{"formula": "Be₂Mg₃Se₅", "sg": "R3m", "xc": "PBEsol", "hole mass (harmonic mean over directions) [m_e]": 0.554, "shear modulus (Hill average) [GPa]": 19.20, "Young's modulus (Hill average) [GPa]": 51.67, "elastic constant C11 [GPa]": 84.81, "elastic constant C12 [GPa]": 37.33}
{"formula": "SnPb₅S₂Te₄", "sg": "Cm", "xc": "r²SCAN", "hole mass (harmonic mean over directions) [m_e]": 0.170}
{"formula": "RaSnO3", "sg": "Pm-3m", "xc": "r²SCAN+D3(BJ)-ATM", "remark": "doubtful", "hole mass (harmonic mean over directions) [m_e]": 1.101}
{"formula": "KGaSi", "sg": "P-6m2", "xc": "AK13", "remark": "doubtful", "hole mass (harmonic mean over directions) [m_e]": 0.193}
{"formula": "Cd₆TiO₈", "sg": "Fm-3m", "xc": "r²SCAN", "hole mass (harmonic mean over directions) [m_e]": 0.874}
{"formula": "Li2InBiTe4", "sg": "P2/m", "xc": "HSE06", "remark": "doubtful: the gap is so narrow that the bands may be inverted", "hole mass (harmonic mean over directions) [m_e]": 0.311}
{"formula": "AgAlTe₂", "sg": "P-4m2", "xc": "PBEsol", "hole mass (harmonic mean over directions) [m_e]": 0.196, "shear modulus (Hill average) [GPa]": 16.33, "Young's modulus (Hill average) [GPa]": 44.21, "elastic constant C11 [GPa]": 77.41, "elastic constant C12 [GPa]": 29.47}
{"formula": "Li₃CuCl₄", "sg": "R3m", "xc": "r²SCAN", "hole mass (harmonic mean over directions) [m_e]": 1.713}
{"formula": "Ga₂Sb₂TeS₃Se₂", "sg": "P1", "xc": "PBEsol", "hole mass (harmonic mean over directions) [m_e]": 0.491, "shear modulus (Hill average) [GPa]": 10.45, "Young's modulus (Hill average) [GPa]": 27.10, "Poisson's ratio (Hill average)": 0.296, "longitudinal speed of sound in a polycrystal [km/s]": 2.807}
{"formula": "SrGa₂Se₄", "sg": "I422", "xc": "r²SCAN", "hole mass (harmonic mean over directions) [m_e]": 0.719, "highest zone-centre vibration of the computed cell [cm⁻¹]": 289.0}
{"formula": "Li₂YInSeS₃", "sg": "Pm", "xc": "PBEsol", "hole mass (harmonic mean over directions) [m_e]": 0.461, "shear modulus (Hill average) [GPa]": 30.44, "Young's modulus (Hill average) [GPa]": 75.84, "Poisson's ratio (Hill average)": 0.246, "longitudinal speed of sound in a polycrystal [km/s]": 4.666}
{"formula": "Zn2SeCl2", "sg": "P-3m1", "xc": "TASK", "remark": "doubtful", "hole mass (harmonic mean over directions) [m_e]": 0.458}